DFT results

formula  space group  system  method  remark  anisotropic ¹⁸³W hyperfine coupling constant b (A∥ = a + 2b) [MHz]
monoclinic HfO2  P21/c  Lu on Hf's site next to W on Hf's site, charge 0, spin 1/2, about C1 symmetry, nucleus: W with 7 O at 1.92 to 2.22 Å, part of the defect and with the most spin  r2SCAN on HSE06 geometries  transition-metal guests' couplings missed their lab check; the orbital term is left out, and may be large; the isotropic part lacks core polarization; in a test radical the isotropic part was over 25% off the all-electron value  33.1
α-GaN  -  substitutional W impurity at the Ga site, charge +1, spin 1, about C3v symmetry, nucleus: W with 4 N at 1.98 to 2.03 Å, part of the defect and with the most spin  HSE06  transition-metal guests' couplings missed their lab check; the orbital term is left out, and may be large; the isotropic part lacks core polarization; in a test radical the isotropic part was over 25% off the all-electron value  5.17